DFT results

We ran RPBE//rev-vdW-DF2 on Al(dmap)I2 adsorbed on Al-terminated NiAl(100) (dmap: 1-dimethylamino-2-propoxide) (remark: the same calculation in rev-vdW-DF2 missed its lab check on binding energies; some starts fell apart, so it may be short-lived) and found that its harmonic ΔG_ads at 200 °C, 10 Pa is 0.29 eV, its harmonic ΔG_ads at 300 °C, 10 Pa is 0.59 eV and its harmonic ΔG_ads at 400 °C, 10 Pa is 0.89 eV.
We ran rev-vdW-DF2 on the band of the antisymmetric C-H stretch of CH3 bonded to Hf (2 modes per cell) at the reacting site after the step O-H* + HfCp2Me2 → O-Hf(C5H5)2Me* + CH4 on SiO2(101) (α-cristobalite, 4.9 single silanols/nm²) (1.6 nm² per periodic cell) (remark: the product may have lower forms) and found that its bond length averaged over the stretching bonds is 1.105 angstrom.
We ran r2SCAN+rVV10 with HSE06 band edges on Zr on Sb's site in stibnite Sb2S3 [Pnma] (on the 4c site with 5 S neighbours at a mean 2.70 Å) (remark: a lower state may be missing; unreliable, as a larger cell changes the relaxation energy greatly; this method missed its lab check on levels) and found that its Franck–Condon shift for hole capture at charge -1 is 0.55 eV.
When HCOOH* → HCOO* + H* on Ru(0001) with 1.3 1,5-cyclooctadiene molecules per nm² preadsorbed (1.59 nm² cell, cod: 1,5-cyclooctadiene) is calculated with r2SCAN+rVV10//rev-vdW-DF2 (remark: the same calculation in rev-vdW-DF2 missed its lab check on clean surfaces' barriers; any barrier to entering the layer is left out), the E_TS − E(gas-phase reactant) is -0.69 eV.
We ran r2SCAN+rVV10 on the point defect Ni_i in α-molybdenum ditelluride and found that its Q_Bader(Ni), q = +1 is 0.00 e and its Q_Bader(Ni), q = 0 is -0.05 e.
We ran r2SCAN on HSE06 geometries on the Al_Si–Be_Si pair in 4H-silicon carbide [P6_3mc, No. 186] (4H polytype, charge -1, spin 1, on the hexagonal site of Si and the hexagonal site of Si, about C1 symmetry, nucleus: C with 2 Si at 1.84 to 1.85 Å, 1 Be at 1.85 Å and 1 Al at 2.00 Å, 3.2 Å from the atom with the most spin) (remark: the ground state is unsure) and found that its ∫(ρ↑ − ρ↓) dV over the atom's Voronoi cell is 0.393 electrons.
When defect complex of an oxygen vacancy and an added sulfur atom near the a-HfO2/a-InGaZnO4 heterointerface (depth in a-HfO2 = 5.7 Å, relative to interface 1) is calculated with hybrid DFT (HSE06) (remark: one site in one model; the defect moves or rebonds away from this site), the net spin magnetic moment in charge state +1 is 1 Bohr magnetons, the shortest bond distance from the S atom, to a neighbouring Hf, charge state +1 is 2.510 angstrom, the intrinsic atomic orbital (IAO) partial charge of S in charge state +1 is -0.30 e and the largest local magnetic moment by Hirshfeld analysis, on S, charge state +1 is 0.50 Bohr magnetons.
We ran ωB97M-V/C-PCM//B3LYP-D4 on the aqueous cleavage of the B-O bond of B(OH)F-OSi(OH)3 (a cluster model of borosilicate glass) by F⁻ with NH4⁺ (3 further explicit waters, etchant at 1 mol/L, its parts already together, associative path) (remark: this method missed its lab check) and found that its free energy of the pre-reaction complex with respect to the isolated reactants at 25 °C is 9.9 kJ/mol, its relative free energy ΔG of the adduct IM1 at 25 °C (separated reactants taken as zero) is -34.4 kJ/mol, its Gibbs energy ΔG of the 2nd intermediate (addition complex) relative to the infinitely separated reactants at 25 °C is 33.0 kJ/mol and its G(product complex) − G(separated reactants) at 25 °C is -23.7 kJ/mol.
We ran RPBE//rev-vdW-DF2 on the reaction Mo((CH3)3CN)2(N(CH3)2)2* → Mo((CH3)3CN)2(N(CH3)2)* + N(CH3)2* on Si-terminated Mo3Si(110) (remark: the barrier may be far too high, as the path may not begin at the reactant's lowest pose; the reactant is unbound in this method, so this means little) and found that its transition-state energy relative to the adsorbed reactant is 0.41 eV.
When polar orthorhombic (Pca21) HfO2 with Y on 6.25% of the cation sites and compensating vacancies on 1.56% of the O sites ((111) film at 0% biaxial strain, one quasi-random Hf30Y2O63 cell, uniform polarization reversal with the polar and spacer layers swapping roles) is calculated with HSE06 on r2SCAN+rVV10 geometries, the computed band gap E_g (at the transition state) is 5.4 eV.
When B on Si's site next to Si on Hf's site in HfSiO4 [I41/amd] (charge 0, spin 1/2, about C1 symmetry, nucleus: O with 1 Si at 1.68 Å and 1 Hf at 2.49 Å, with the most spin) is calculated with PBEsol on HSE06 geometries (remark: a lower, rearranged state exists), the isotropic part of the ¹⁷O hyperfine tensor is -39.0 MHz, the anisotropic part b of the ¹⁷O hyperfine interaction (A∥ = a_iso + 2b) is -97.3 MHz and the ∫(ρ↑ − ρ↓) dV over the atom's Voronoi cell is 0.619 electrons.
When an ordered monolayer of the amine C4H11N (R-NH2 → RNH2*, R = butyl) on bare WC(0001), ending in W (packing density 4.55 molecules/nm², 1 per supercell) is calculated with rev-vdW-DF2, the number of gauche dihedrals in the tail chains is 0 per cell, the mean count of surface attachment bonds is 1 per molecule and the molecule–substrate bond length d(N–W) is 2.33 angstrom.